HSE06+rVV10 on r²SCAN+rVV10 geometries predicts that one Bi atom on free-standing monolayer 1T-HfSe2 with one Se vacancy in the upper face (remark: not checked against measurements; may not be converged) has a permeation barrier through the sheet from the upper side, relative to the adsorption site where the atom lands of 4.26 eV and an Ea for penetration of the sheet from below, from the landing site of 1.54 eV. rev-vdW-DF2 on r²SCAN+rVV10 geometries predicts that Rh single atom on pristine 1H-phase WS2 monolayer, free-standing (remark: not checked against measurements) has an activation energy for penetration of the sheet from the site where it lands of 4.63 eV.